| Crystal | Case | Theory | Remark | 0 K dissociation energy [eV] |
|---|---|---|---|---|
| the gas-phase dissociation GeFCl2⁺ → GeCl2⁺ + F | - | ωB97M-V//ωB97X-D3(BJ) | not checked against measurements | 4.35 |
| the gas-phase dissociation CBr2I⁻ → CBrI⁻ + Br | - | ωB97M-V//ωB97X-D3(BJ) | not checked against measurements | 2.61 |
| SnCl(NH2) + Cl⁺ dissociation channel of isolated SnCl2(NH2)⁺ | - | ωB97M-V//ωB97X-D3(BJ) | not checked against measurements | 6.92 |
| gas-phase dissociation Mo(CO)4(NMe3)⁻ → Mo(CO)3(NMe3)⁻ + CO | - | ωB97M-V//ωB97X-D3(BJ) | not checked against measurements | 1.88 |
| FeF2⁻ formation by gas-phase elimination of atomic F from FeF3⁻ | - | ωB97M-V//ωB97X-D3(BJ) | not checked against measurements; unsure, as CCSD(T) disagrees | 5.38 |
| gas-phase dissociation TiH3(SH)⁺ (rearranged) → TiH3 + SH⁺ | - | ωB97M-V//ωB97X-D3(BJ) | not checked against measurements | 5.98 |
| dissociation of MoClI⁻ into MoI and Cl⁻ in the gas phase | - | ωB97M-V//ωB97X-D3(BJ) | not checked against measurements | 2.89 |
| gas-phase dissociation TiF3(NMe2)⁻ → TiF3⁻ + NMe2 | - | ωB97M-V//ωB97X-D3(BJ) | not checked against measurements | 3.19 |
| gas-phase dissociation InMeF(dmp)⁺ → InMe(dmp)⁺ + F | dmp: 3-dimethylaminopropyl | ωB97M-V//ωB97X-D3(BJ) | not checked against measurements | 2.66 |
| gas-phase dissociation TaCl4(OiPr)⁻ → TaCl3(OiPr) + Cl⁻ | - | ωB97M-V//ωB97X-D3(BJ) | not checked against measurements | 2.49 |
| SiF + H⁺ dissociation channel of isolated SiHF⁺ | - | ωB97M-V//ωB97X-D3(BJ) | not checked against measurements | 7.19 |
| the gas-phase dissociation Ru(cod)(CO)3⁺ → Ru(cod)(CO)2⁺ + CO | cod: 1,5-cyclooctadiene | ωB97M-V//ωB97X-D3(BJ) | not checked against measurements | 0.99 |
| gas-phase dissociation SnMe3(NC4H8)⁻ → SnMe3 + NC4H8⁻ | ligand: pyrrolidino | ωB97M-V//ωB97X-D3(BJ) | not checked against measurements; the ion is at best metastable | 1.71 |
| reaction CFBrI2⁺(g, rearranged) → CBrI2⁺(g) + F(g) | - | ωB97M-V//ωB97X-D3(BJ) | not checked against measurements | 2.64 |
| gas-phase dissociation Et2O⁺ → OEt + C2H5⁺ | parent molecule: diethyl ether | ωB97M-V//ωB97X-D3(BJ) | not checked against measurements; a structure keeps a stray imaginary mode | 2.18 |
| gas-phase dissociation GaCl3(OH2)⁻ (in loosely held pieces) → GaCl2(OH2)⁻ (as loosely held pieces) + Cl | - | ωB97M-V//ωB97X-D3(BJ) | not checked against measurements | 2.82 |